{"formula": "KSr2Ti3ON5", "sg": "P4/nmm", "xc": "r2SCAN", "mass density [g/cm³]": 4.21, "energy relative to the most stable decomposition products [meV per atom]": -30, "E_coh [eV/atom]": 5.55}
{"formula": "ZnTi2O4F2", "sg": "No. 5", "xc": "r2SCAN", "mass density [g/cm³]": 4.27, "energy relative to the most stable decomposition products [meV per atom]": 12, "E_coh [eV/atom]": 5.73}
{"formula": "sigma-phase Nb2Al", "xc": "r2SCAN", "modulus of elasticity in shear [GPa]": 89, "Young's modulus E [GPa]": 227}
{"formula": "BaBiInS4", "sg": "Pnma", "xc": "the study of doping limits (r2SCAN+rVV10, against HSE06's band edges)", "p-type dopability limit above the valence band edge [eV]": 0.67, "n-type Fermi-level pinning position below the conduction band edge [eV]": 0.54, "larger of the doping-limit offsets EC − E_lim(n) and E_lim(p) − EV [eV]": 0.67}
{"formula": "ordered Hf0.125Ti0.875N", "sg": "No. 225", "xc": "r2SCAN", "mass density [g/cm³]": 6.64, "energy relative to the most stable decomposition products [meV per atom]": 19, "E_coh [eV/atom]": 6.76, "density of states at the Fermi energy [per eV per atom]": 0.43}
{"formula": "GdFeIn12Se21", "sg": "P1", "xc": "r2SCAN+rVV10", "magnetic moment [μB per atom]": 0.00}
{"formula": "GdCuHg6Zn8Se8S8", "sg": "No. 8", "xc": "r2SCAN+rVV10", "cell volume per atom [A^3/atom]": 23.6}
{"formula": "NiAs-type NiBi", "case": "(21-30) surface plane, spin polarization neglected", "xc": "r2SCAN", "WF [eV]": 4.17}
{"formula": "Ag11Hg6InGe6S24", "sg": "No. 1", "xc": "r2SCANh", "E_f [eV/atom]": -0.32}
{"formula": "NaCu3S2", "sg": "No. 122", "xc": "r2SCAN+rVV10", "modulus of elasticity in shear [GPa]": 15, "Young's modulus E [GPa]": 41}
{"formula": "Y5Pd14", "sg": "No. 2", "xc": "r2SCAN", "magnetic moment [μB per atom]": 0.00}
{"formula": "Rb2Sn2O3", "sg": "I213", "case": "(100) surface", "xc": "r2SCAN", "E_vac − E_VBM [eV]": 3.27}